| Compound | System | Functional | Remark | Initial-state adsorption energy E_ad (negative for binding) [eV] | Reaction energy from separated reactants to product [eV] |
|---|---|---|---|---|---|
| non-crystalline SiO2 bearing 4.1 fluorine atoms per nm² | etch step (*O)2SiF2 + FNO(g) → (*O)SiF3 + *ONO (FNO breaking the Si-O back bond), 1.45 nm² slab cell, reaction at the Si with starting bonds of 1.56 and 1.58 Å to F and 1.60 and 1.61 Å to O, of which the 1.61 Å one is cleaved | HSE06-D3(BJ)//r2SCAN+rVV10 with a CCSD(T) cluster correction | not checked against measurements; one patch of a glass that a learned potential made; one site of one small amorphous model; the surface is metastable, as it has a lower form | -0.26 | -0.13 |